Simulation summary

When SnMg2Se4 (Fd-3m, No. 227) is calculated with MACE-MPA-0 (machine-learned potential), the longitudinal sound velocity v_l (polycrystalline) is 4.124 km s⁻¹, the transverse elastic wave velocity in the polycrystal is 2.114 km s⁻¹ and the Debye temperature (elastic) is 239.3 K.
We ran HSE06 hybrid DFT on IrTa7 (Im-3m, No. 229) and found that its minimum optical phonon frequency ω_min at the Γ point (imaginary modes negative) is 73.50 cm-1.
We ran r2SCAN meta-GGA on Cu3SbS4 (Amm2, No. 38) (ordered Ima2 structure) (remark: doubtful: a label or description may not fit the structure that was computed) and found that its density of states within about 0.4 eV of the Fermi energy is 0.504 states/eV per atom and its E − E(P-43m ordering) is 56.96 meV per atom.
When AsTe (Fm-3m, No. 225) (uniaxial strain ∥ [001]: -0.5%) is calculated with DFT-LDA, the average volume per atom is 25 Å^3/atom.